DFT results

| Compound | Case | Theory | Remark | Result |
|---|---|---|---|---|
| W(110)/a-HfO$_2$/W(110) | model's 2 W atoms bonded to ten W, one Hf and one O in the electrode in a stack | PBEsol on r²SCAN geometries | atoms' shifts narrowly missed their lab check; one small model of the interface; the stack has a lower, rebuilt form | mean ΔE$_B$(W 4f) (initial state, relative to the electrode-interior mean) 0.01 eV; lowest tungsten 4f core-level binding-energy shift (initial state) from the average over the interior of the electrode -0.20 eV; highest tungsten 4f core-level binding-energy shift (initial state) from the average over the interior of the electrode 0.22 eV |
| amorphous HfO2 on monolayer WS2 | model's 16 W atoms bonded to six S in the monolayer WS2 in a stack | PBEsol on HSE06+D3(BJ) geometries | atoms' shifts narrowly missed their lab check; one small model of the interface | mean initial-state W 4f binding-energy shift (relative to the mean line inside the monolayer WS2) 0.00 eV; lowest initial-state W 4f binding-energy shift (relative to the mean line inside the monolayer WS2) -0.06 eV; highest initial-state W 4f binding-energy shift (relative to the mean line inside the monolayer WS2) 0.08 eV |